Formula, Case, Functional, Remark, Result
one Li atom on free-standing pristine monolayer 1H-MoSe2, where it lands, r²SCAN+rVV10, the spin state depends on the k-mesh, site-projected moment of Li (Hirshfeld scheme) 0.00 Bohr magnetons; total magnetic moment 1 Bohr magnetons
intrinsic stacking fault lying in the (111) plane of random substitutional fcc Ag0.75Au0.25, without segregation, PBEsol on r²SCAN geometries, the same calculation in r2SCAN missed its lab check, fault energy per unit area 26.8 mJ/m²
pristine surface of amorphous InGaZnO4, "Mg atom (in C5H5Mg; bonded to 3 C, and to 3 O of the surface) of reacted MgCp2 (split into C5H5Mg (on O and Zn) and C5H5 (on In)), coverage 0.86 per nm²", HSE06 ΔSCF on r²SCAN+rVV10 geometries, "not checked against measurements; one small patch, and a learned potential made the glass; other products may be lower", core-level Mg 2p3/2 binding-energy shift (relative to Mg bonded to 10 C in gaseous MgCp2) -0.50 eV
"initially bare Si0.5Ge0.5(100), with buckled dimers (p(2×2)), after adsorbing 9.8 Br per nm²", "reaction 1/2 Br2(g) → Br(surface), 1.23 nm² cell", RPBE//r²SCAN+rVV10, "r2SCAN+rVV10 missed its lab check on metals; a rebuilt layer, which a real surface needn't reach; one random arrangement of the alloy", "mean energy change of the reaction on going from zero to this coverage -1.19 eV; incremental reaction energy, averaged from 8.2 per nm² up to this coverage -0.39 eV"
gaseous SiH3(CH2tBu), name: (neopentyl)silane, binary-encounter-Bethe (BEB) theory on Hartree-Fock orbitals with an ωB97M-V threshold, not checked against measurements, total electron impact ionisation cross-section at 12 eV 0.196 Å²; total electron impact ionisation cross-section at 15 eV 1.66 Å²; total electron impact ionisation cross-section at 20 eV 5.61 Å²; total electron impact ionisation cross-section at 30 eV 11.6 Å²; total electron impact ionisation cross-section at 50 eV 16.3 Å²; total electron impact ionisation cross-section at 70 eV 17.3 Å²
Ti_i in amorphous NbN, "relaxed from the largest voids, mean over sites", r²SCAN, a learned potential made the glass, net atomic charge of Ti at its resting site from Bader analysis 1.49 e; Bader volume of Ti at its equilibrium site 9.3 Å³; Ti magnetic moment at the energy minimum 0.0 Bohr magnetons; equilibrium distance between Ti and the closest atom 1.99 Å
Ce-doped antipolar orthorhombic Pbca HfO2 with 6.25% of the cation sites occupied by Ce, "clamped to the polar phase's (001) plane at -1% biaxial strain, in its own lowest orientation, one quasi-random Hf30Ce2O64 cell", HSE06 on r²SCAN+rVV10 geometries, not checked against measurements, total energy relative to the ferroelectric orthorhombic (Pca2_1) film -16.8 meV per formula unit
amorphous SiO2 slab terminated with OH at an areal density of 4.1 nm⁻², "etch step (*O)Si(OH)3 + H2O(g) → *OH + Si(OH)4(g) (H2O breaking the last Si-O back bond, with a neighbouring group of the surface as the proton's relay; once the site has reacted with 2 H2O), at the Si that starts bonded to O at 1.61, O at 1.61, O at 1.63 and O at 1.65 Å, whose 1.63 Å bond breaks, 1.45 nm² cell", transition-state theory on r²SCAN+rVV10, "this method missed its lab check on barriers; one patch of a glass that a learned potential made; one site of one small amorphous model; the products lie above the transition state; the surface is metastable, as it has a lower form", log10(r/s⁻¹) for barrier crossing per vacant site from the gas at 1 Torr and 250 °C -5.0; log10(r/s⁻¹) for barrier crossing per vacant site from the gas at 1 Torr and 600 °C -2.8; log₁₀[k(25 °C)/s⁻¹] for reaction from the adsorbed complex -10.8; log₁₀[k(250 °C)/s⁻¹] for reaction from the adsorbed complex -1.7; log₁₀[k(600 °C)/s⁻¹] for reaction from the adsorbed complex 3.1